DFT results

DFT (r2SCAN) gives diffusion of the interstitial C along the coincidence interface of tetragonal WSi2(110) with Si-terminated 3C-SiC(111) (domain-matched at 4:9 surface unit cells, 0.2° twist, SiC carrying strains of -1.7% and -2.5%) (remark: this method missed its lab check; an idealized interface) a segregation energy from the same defect in bulk WSi2 (negative if bound) of -4.63 eV.
DFT (r2SCAN) gives diffusion of the interstitial B along the coincidence interface of tetragonal WSi2(110) with Ti-terminated TiN(111) (domain-matched at 4:9 surface unit cells, 0.2° twist, TiN carrying strains of 1.2% and 0.4%) (remark: this method missed its lab check; an idealized interface) a segregation energy from the same defect in bulk WSi2 (negative if bound) of -2.19 eV.
RPBE predicts that diffusion of the pair of substitutional Al and a vacancy on Si sites along the (103)[010] symmetric tilt grain boundary in C11b WSi2 (remark: not checked against measurements) has a segregation energy from the same defect in bulk WSi2 (negative if bound) of -1.25 eV.